Computed values

crystal; symmetry; case; theory; remark; result
hexagonal YH3O3(0001); -; 5.2 Å thick film; vdW-DF3-opt1; -; ionisation energy 5.72 eV
La2S3(010); C2/m, No. 12; 18.9 Å thick film; hybrid DFT (HSE06); -; surface energy γ 0.40 J/m²
In5ZnPd6; C2/m, No. 12; -; DFT-PBEsol; doubtful: it relaxed to a cell whose proportions differ from the given one's by over 8%; "density of states within about 0.4 eV of the Fermi energy 0.343 states/eV per atom; G_VRH 34.45 GPa; E_VRH 95.61 GPa; Poisson's ratio (Hill) 0.388; polycrystalline longitudinal sound velocity 4.194 km/s; S-wave velocity of the polycrystalline material 1.797 km/s"
Ba2AuZn3; Fmmm; Ga substituting for Au, 1 in 4; hybrid DFT (HSE06); doubtful; substitution energy E_sub 0.53 eV
Ga3BNAs3; P1, No. 1; neutral H in an interstitial position (H_i), supercell of 32 atoms; DFT (r2SCAN); -; density of states within about 0.4 eV of the Fermi energy 0.109 states/eV per atom
CmPd3(111); Pm-3m, No. 221; 4.7 Å thick film; DFT-PBEsol; not the ground state; surface energy γ 1.44 J/m²
BaAu2GaGe; P4/nmm; -; vdW-DF3-opt2; -; computed band gap Eg 0.00 eV
ordered ZrCuGe0.5Si0.5Sb; P-4m2, No. 115; neutral antisite Cu on the Si sublattice (Cu_Si), supercell of 32 atoms; DFT (r2SCAN); -; "average outward relaxation of the first-neighbor shell around the defect 0.012 angstrom; maximum displacement of a host atom from its unrelaxed position 0.071 angstrom"
RuWTa4; P4/mmm, No. 123; -; DFT-PBEsol; -; V/N 16.5 Å3/atom
Al4Sc3YN8; Cm, No. 8; -; DFT (r2SCAN); -; formation energy from the elements -1.61 eV/atom
BaPd2Au4; I4/mmm; -; PET-MAD-S 1.6 (machine-learned potential); -; lowest ω_opt(Γ) (< 0 if imaginary) 43.36 cm^-1
CaCu2GaGe; Imm2; -; MACE-MPA-0 (machine-learned potential); -; lowest ω_opt(Γ) (< 0 if imaginary) 73.82 cm^-1
PtTe2; P-3m1; Ca substituting for Pt, 1 in 18; DFT (LDA); doubtful: it includes the strain energy of another functional's geometry; substitution energy E_sub -0.17 eV
ordered W0.5Mo0.5STe; -; neutral S vacancy (V_S) (next to 2 Mo and 1 W) in a sheet, 36-site supercell, all Δμ = 0 relative to the elemental phases; DFT (LDA); doubtful: it includes the strain energy of another functional's geometry; E_form 3.95 eV
TiNiCu2; P21/m; -; hybrid DFT (HSE06); -; computed band gap Eg 0.00 eV
BiCr4Se8; R-3m, No. 166; neutral Cr vacancy (V_Cr) (site 1 of 2), supercell of 26 atoms; PBEsol+DMFT; -; "maximum long-time d-shell magnetic moment in the paramagnetic phase 3.182 Bohr magnetons; max. d-shell μ_inst 3.423 Bohr magnetons"